Simulation summary

Formula & Symmetry & System & Method & Remark & Result \\
\hline
La$_{2}$NiZn$_{3}$ & Pmm2 & - & MACE-MPA-0 (machine-learned potential) & - & formation energy -0.36 eV per atom \\
InGa$_{3}$Al$_{4}$N$_{2}$P$_{6}$ & Cm & - & hybrid DFT (HSE06) & - & calculated band gap 0.00 eV \\
GdSn$_{3}$ & P4/mmm & - & LDA (VWN) & - & density of states within about 0.4 eV of the Fermi level 0.936 states/eV per atom; largest spin moment on one atom 6.858 μB \\
Nd$_{2}$InGa & P4/mmm & - & DFT-PBEsol & - & calculated band gap 0.00 eV \\
NpSi & P2$_{1}$/m & - & DFT-PBEsol & - & magnetic moment 0.00 μB per atom \\
Ca$_{2}$NbO$_{3}$ & C2/m & - & DFT (r2SCAN) & doubtful: a missing or small moment may come from starting with too little spin, or none & calculated band gap 0.00 eV \\
Cu2CdSiTe4 & Ama2 & - & mBJ & - & onset of strong absorption (10 per μm) 1.511 eV; reflectance at 589 nm 28.62 %; refractive index at 589 nm 3.128; extinction coefficient at 589 nm 0.698; refractive index at 193 nm 1.773; extinction coefficient at 193 nm 2.130 \\
HfZrTi$_{6}$Mn$_{4}$ & I4/mmm & at a pressure of 10 GPa & DFT (r2SCAN) & - & calculated band gap 0.00 eV \\
La2TiN2Te2 & I4/mmm & - & PET-OMAD-S (machine-learned potential) & without LO-TO splitting & highest zone-center phonon 403 cm⁻¹ \\
Rh & Im-3m & - & DFT-PBEsol & doubtful & magnetic moment 0.40 μB per atom \\
C$_{16}$H$_{4}$Br$_{4}$N$_{4}$ & P-1 & ε$_{biax}$ = +1.2% in the (100) plane & r²SCAN+D4 & - & volume 13.7 Å³ per atom \\
SnMo2S8 & P-3m1 & - & rev-vdW-DF2 & - & volume 25.8 Å³ per atom \\
BaSrCdLaTe$_{4}$ & P2/m & - & DFT (r2SCAN) & - & mean distance from the Cd site to its 6 nearest neighbours 3.171 Å \\
InGaAlSb$_{3}$ & Cm & - & hybrid DFT (HSE06) & doubtful: the k-mesh, or the interpolation on it, may be too coarse & calculated smallest direct gap 1.034 eV \\
FeSe & P6$_{3}$/mmc & - & PBEsol+SOC & not the ground state & density of states within about 0.2 eV of the Fermi level 1.242 states/eV per atom; largest spin moment on one atom 2.315 μB; largest orbital moment on one atom, in size 0.085 μB \\
RuPt & Pmma & - & DFT (r2SCAN) & - & formation energy 0.10 eV per atom \\